DFT results

compound & theory & remark & result \\
\hline
SiSe$_2$(010) deposited on TiCoSb(110), lattice match 2 & r2SCAN+rVV10 & - & work of separation 0.862 J/m²; shortest distance across 2.27 Å; interface dipole 0.0564 eV \\
Be(0001) deposited on Ti$_3$InN(111) & r2SCAN+rVV10 & - & work of separation 3.67 J/m²; shortest distance across 2.28 Å; contact potential 0.836 eV \\
WO$_3$(001) deposited on SrWO$_4$(001) & r2SCAN+rVV10 & - & work of separation 0.834 J/m²; shortest distance across 2.08 Å; interface dipole 0.479 eV \\
GdGaO$_3$(100) deposited on MgSc$_2$S$_4$(110) & r2SCAN+rVV10 & - & work of separation 1.12 J/m²; shortest distance across 1.94 Å; interface dipole -1.11 eV \\
Pm-3m SrMg(111) on Pmmn Cu3Al(100) & r2SCAN+rVV10 & - & work of separation 1.86 J/m²; shortest distance across 2.49 Å; contact potential -2.00 eV \\
Ti$_5$Se$_4$(100) deposited on AlGaN$_2$(010) [wurtzite (10-10)] & r2SCAN+rVV10 & this method failed a lab check: work of separation & work of separation 0.779 J/m² \\
Bi$_2$Se$_3$(0001) deposited on TbVO$_4$(100) & r2SCAN+rVV10 & - & work of separation 0.304 J/m²; shortest distance across 3.00 Å; interface dipole -0.180 eV \\
Al(110) deposited on YTaO$_4$(010), lattice match 2 & r2SCAN+rVV10 & this method failed a lab check: work of separation & work of separation 0.722 J/m² \\
Ag$_2$ZnSiS$_4$(010) deposited on YI$_3$(0001) & r2SCAN+rVV10 & - & work of separation 0.213 J/m²; shortest distance across 3.67 Å; interface dipole 0.188 eV \\
NiSi$_2$(111) deposited on AlInP$_2$(112) [zincblende (110)] & r2SCAN+rVV10 & this method failed a lab check: work of separation & work of separation 1.36 J/m² \\
Ru(10$\bar{1}$0) deposited on hexagonal NbN(10$\bar{1}$0) & r2SCAN+rVV10 & - & work of separation 3.29 J/m²; shortest distance across 2.07 Å; contact potential -0.725 eV \\
SrAg$_5$(10$\bar{1}$0) deposited on hexagonal MoS$_2$(0001), lattice match 2 & r2SCAN+rVV10 & this method failed a lab check: work of separation & work of separation 0.946 J/m² \\